First-principles data

1. ordered In0.5Ga0.5N in Pm, no. 6, Cd-for-Ga substitution (CdGa) (site 2 of 3), 1 in 6: r²SCAN lattice constant a 5.829 Å, cell parameter along the b axis 3.393 Å, c 8.382 Å, mean dopant–neighbour distance over the 4 closest atoms 2.201 Å, ΔV/V (per-atom volumes) 2.896 %